Computed values

Formula  Space group  Method  Result
monoclinic In₂Te₂S  Cc  r2SCAN+rVV10  mean electron effective mass 0.19 electron masses
Li2SrAl  Fm-3m  linear response in PBEsol  electron-phonon coupling λ 0.72